Calculated properties

crystal  system  method  remark  smallest bond length between Ir of the adsorbate and B of the surface [Å]  smallest bond length between C of the adsorbate and B of the surface [Å]  smallest bond length between O of the adsorbate and B of the surface [Å]  r_max(C–C), adsorbate-internal bonds [Å]  Ir–O bond length in the adsorbate [Å]  longest C-O bond length in the adsorbate [Å]
Ir(acac)(CO)₂ adsorbed on B-precovered Ir(111) (23.0 B/nm²)  1.61 nm² cell, acac: acetylacetonate  rev-vdW-DF2  the layer has a lower arrangement that the search missed; the search may have missed a lower arrangement of the layer  2.22  1.62  1.40  1.56  2.24  1.41